the gas-phase reaction Ru(acac)2(cod) → Ru(acac)(cod) + acac, acac: acetylacetonato, cod: 1,5-cyclooctadiene / PBE0-D3(BJ) / minimum Ru-O distance to the leaving ligand in the reactant: 2.059 Å / upper end of the range of Ru–O distances to the leaving ligand in the optimized reactant structure: 2.073 Å / cumulative Wiberg-Mayer bond order of the leaving ligand to the remaining fragment: 0.77 / net Bader charge on the leaving group in the reactant: -0.62 e / vertical bond dissociation energy, electronic energy only: 444 kJ/mol